DFT results

r²SCAN predicts that the (0001) GaCuZr surface (P6_3/mmc) has a surface formation energy of 1.85 J/m^2.
r²SCAN predicts that the (100) surface of LiCoN (Pnma) has a surface formation energy of 0.79 J/m^2.